Within r2SCAN+rVV10, Hg2SO4 [C2/c, no. 15] is found to have a net spin moment of 0.00 μB/atom.
wolframite-type ScTaO4 (temperature: 300) was studied in PBEsol, where its κ_L in the highest-conductivity direction (BTE, PBEsol, 300 K) equals 10.77 W/(m·K), its average κ_L at 300 K without isotope scattering (PBEsol, phonon BTE) equals 8.54 W/(m·K), its four-phonon scattering fraction for heat-carrying phonons at 300 K (BTE, PBEsol) equals 4 %, its thermal-conductivity-weighted median phonon mean free path Λ_50 at 300 K (Boltzmann transport, PBEsol) equals 38.0 nm, its phonon thermal conductivity in the a direction at 300 K from the BTE with PBEsol force constants equals 8.59 W/(m·K) and its BTE-calculated LTC parallel to the b axis at 300 K using the PBEsol functional equals 6.31 W/(m·K).
Within r2SCAN+rVV10, Na2CuAs [Cmcm, no. 63] is found to have an electron band mass of 0.30 m₀.
Cs3H2(SH) [Pmm2, no. 25] was studied in r2SCAN+rVV10, where its density equals 3.63 g/cm^3, its energy relative to competing phases equals 80 meV/atom and its crystal binding energy relative to isolated atoms equals 2.33 eV/atom.